Simulation summary

Measurements on NaBH4 (Fm-3m) find a density of 1.07 g/cm³. Within DFT (PBE), orthorhombic NaBH4 (Ama2) is found to have a ρ of 0.97 g cm⁻³, a decomposition energy (negative if stable) of 15 meV/atom and an energy of cohesion of 3.05 eV/atom. Within r2SCAN+rVV10, H5O2I (Cm) is found to have a calculated band gap of 3.70 eV.